| crystal | symmetry | functional | remark | result |
|---|---|---|---|---|
| Ti4V(PO4)6 | R-3 | r2SCAN+U | - | electron DOS effective mass 8.6 m_0; CB effective density of states at 300 K 6.4e+20 cm⁻³; gap to the next-higher conduction band in the same spin channel 0.01 eV; separation between the spin-up and spin-down conduction band minima 0.04 eV; effective hole mass for density of states calculations 20 m_0; effective DOS N<sub>v</sub> (T = 300 K) 2.3e+21 cm⁻³ |
| Na4FeCl6F | F-43m | r2SCAN+U+rVV10 shifted to the HSE06 gap | - | static refractive index n(0) 1.59; electronic contribution to the dielectric constant 2.52; real part of the complex refractive index at 589 nm 1.64; Abbe number 13; photon energy at which the direct absorption coefficient reaches 1 μm⁻¹ 3.28 eV; computed excess of the optical onset over the energy gap 0.05 eV |
| YMg<sub>2</sub>Si<sub>2</sub> | #139 | r2SCAN | metallic, and in good metals electrons carry most of the heat | electronic thermal conductivity at 300 K from the Wiedemann–Franz law (PBEsol) 42 W/mK; Pugh's ductility index (B/G) 1.95; longitudinal speed of sound 6.22 km s⁻¹; transverse acoustic velocity 3.43 km s⁻¹; Debye velocity 3.82 km s⁻¹; Debye temperature 418 K; theoretical minimum κ<sub>L</sub> 0.98 W/mK |
| CsTl<sub>2</sub>PbBr<sub>5</sub> | #71 | r2SCAN+rVV10 | - | E_above_hull 78 meV atom⁻¹; atomization energy per atom 2.95 eV/atom; theoretical density 5.28 g/cm^3; formation energy E<sub>f</sub> calculated with spin–orbit coupling (SOC) -1.106 eV/atom |
| Ba<sub>3</sub>GaSn<sub>3</sub> | #12 | r2SCAN | metallic, and in good metals electrons carry most of the heat | Pugh's ductility index (B/G) 1.68; longitudinal speed of sound 3.13 km s⁻¹; transverse acoustic velocity 1.80 km s⁻¹; Debye velocity 2.00 km s⁻¹; Debye temperature 181 K; theoretical minimum κ<sub>L</sub> 0.35 W/mK |
| PaV(PO4)2 | P-3m1 | r2SCAN+U | - | computed band gap 0.67 eV |
| Ti<sub>2</sub>Pd<sub>9</sub>Sn | #123 | r2SCAN | - | L* (CIELAB colour) 85; CIELAB a* -1; b* value 3; CIELAB chroma 3 |
| C<sub>6</sub>H<sub>24</sub>F<sub>2</sub>N<sub>12</sub>O<sub>10</sub>P<sub>2</sub> | #1 | r2SCAN+rVV10 | - | effective mass of holes at an angle of 2° to [011] 5.1 m_0 |